* SiH3OC(CH3)(CHC(CH3)(O)) on the (111) surface of copper: rev-vdW-DF2 (remark: a lower, chelated state may have been missed; some starts fell apart, so it may be short-lived) shortest adsorbate-to-substrate Si–Cu bond distance 2.38 Å, shortest adsorbate-to-substrate H–Cu bond distance 1.64 Å, longest C-C bond length in the adsorbate 1.51 Å, maximum C–O bond distance in the adsorbate 1.35 Å, d_O–Si of the adsorbed species 1.71 Å, maximum Si–H bond distance in the adsorbate 1.66 Å